According to PET-OMAD-S (machine-learned potential), cubic perovskite SrHfO3 has a mean atomic volume of 13.7 Å³ per atom.
At the HSE06@PBE level, Cl4 Mg1 Zn1 [No. 10] shows a computed electronic band gap of 5.80 eV.